{"formula": "InGaZnO4 (amorphous, low density, 5.53 g/cm³)", "case": "O atom (bonded to 1 Ga and 3 Zn at 1.91 to 2.19 Å), defect-free, quenched sample 5", "xc": "HSE06 on r²SCAN geometries", "remark": "such values missed their lab check; a learned potential made the glass", "C_Q(¹⁷O) [MHz]": 4.36}